First-principles data

crystal  symmetry  case  theory  remark  result
La2ThTe5  Pnma  (011) face  DFT-r2SCAN  -  r²SCAN adsorption energy E_ads of molecularly adsorbed NH3 -1.18 eV
TlTmHfSe4  P-1  -  DFT-HSE06  4f levels left out  calculated E_g (direct) 1.61 eV